Calculated properties

With the study of a defect (r2SCAN, against HSE06's band edges), we obtain for P on Ge's site in Ba4Zn4Ge19 (I-43m) a defect formation energy for a midgap Fermi level, minimized over the allowed atomic chemical potentials of -0.25 eV.
Calculations on TaWReC2N (Amm2) with r²SCAN yield a G of 272 GPa and an elastic modulus of 665 GPa.
With r2SCAN+rVV10, we obtain for PtKCsTe₃ (P1̄) a G of 7 GPa and an elastic modulus of 18 GPa.
Calculations on Al₄Ba (I4/mmm) with PBEsol yield a G of 36 GPa and an elastic modulus of 88 GPa.
Calculations on Ca7Mg16BeF48 (Cm) with r2SCAN0 yield an atomic volume of 12.8 Å³/atom.
With RPBE, we obtain for a (001)-oriented Zr₂₁Sc₁₅B₄C₃₆ surface (Cm) (remark: on the second side of (001), with the saddle 0.30 eV below the gas) a dissociative adsorption barrier of gas-phase H₂O (RPBE) of 0.00 eV.
With r²SCAN, we obtain for a (0001)-oriented Y₂NaS₃ surface (P3̄m1) a work function of 1.08 eV.
With r²SCAN, we obtain for Co2Ni2Cu5C (P3m1) (remark: the magnetic order is undecided) a total magnetic moment per atom of 0.51 μB/atom.
With r2SCAN+rVV10, we obtain for the (11-2) surface of As2O5 (C2/c) a γ_surf of 0.92 J m-2.
With r²SCAN, we obtain for RuRhIn₂Ni₄O₁₂ (R3) a formation energy of -1.24 eV per atom.
With r²SCAN, we obtain for Pt₅Ni₄ (I4/mmm) a formation energy of -0.09 eV per atom.
With r²SCAN, we obtain for the (10-10) surface of NaSrAs (P-62m) a γ_surf of 0.75 J m-2.
With HSE06, we obtain for AlCu₂Li₃Si₂S₈ (Pma2) a calculated band gap of 2.33 eV.
Calculations on Ni₇Mn₄Si₆ (Im3̄m) with r²SCAN yield an atomic volume of 12.2 Å³/atom.
With HSE06, we obtain for wurtzite-derived WZn₃N₄ a calculated lowest direct bandgap of 4.08 eV.
With r2SCAN+rVV10, we obtain for CuAl3PN5 (P21) an atomic volume of 10.1 Å³/atom.
With r²SCAN, we obtain for Zr₂GaSbSe₂ (P4̄m2) a G of 68 GPa and an elastic modulus of 168 GPa.
Calculations on SnPbTe₂ (R3̄m) with r2SCAN+rVV10 yield a total magnetic moment per atom of 0.00 μB/atom.
Calculations on a (303̄4)-oriented Cu₅RhSr₆As₆ surface (P6̄2m) with r²SCAN yield a γ_surf of 0.87 J m-2.
Calculations on Ga12SbAs2P9 (P31m) with r2SCAN+rVV10 yield a compression modulus of 83 GPa.
Calculations on a V_O⁰ center in IrRb₃O₅ (Cmcm) (O-rich regime) with r²SCAN yield a formation energy E_f of 1.11 eV.
With r2SCANh, we obtain for PdCuO₃ (Cmmm) a formation energy of -0.57 eV per atom.
Calculations on SnF4 (I4/mmm) with HSE06 yield a calculated band gap of 5.65 eV.
Calculations on RbTaNb2O8 (C2/c) with r2SCAN+rVV10 yield a theoretical density of 5.72 g/cm³, an energy relative to the most stable decomposition products of 38 meV/atom and a cohesive energy of 6.70 eV per atom.
Calculations on ZnCdSeS (Pca2₁) with r²SCAN yield an atomic volume of 24.0 Å³/atom.
With r²SCAN, we obtain for ZnNi₂Co₂Fe (P4/mmm) a total magnetic moment per atom of 0.00 μB/atom.
With r²SCAN, we obtain for La₄Si₄O₅N₆ (P2₁3) an atomic volume of 14.8 Å³/atom.
With G₀W₀@r2SCAN, we obtain for AlNaTe₂ (Fdd2) (against: water) a calculated G₀W₀ gap of 3.68 eV.
With r²SCAN, we obtain for Ti₅Zn₂N₄ (R3̄m) (spin-restricted) a theoretical density of 5.71 g/cm³, a cohesive energy of 5.60 eV per atom and a density of states at the Fermi level of 0.512 per eV per atom.
Calculations on GaMgSrLiSe₄ (I4̄) with r²SCAN yield an atomic volume of 24.8 Å³/atom.
Calculations on CsTh2Te3 (P4/mmm) with r²SCAN (remark: the magnetic order is undecided) yield a largest site-resolved magnetic moment of 0.16 μB, a magnetization of 0.04 T, a modulus of the electron spin polarization P(EF) of 36 % and a ferromagnetic stabilization energy relative to the lowest competing magnetic order of 0.0 meV per magnetic atom.
Calculations on InCaN (P6₃mc) with r2SCAN+rVV10 yield a compression modulus of 69 GPa.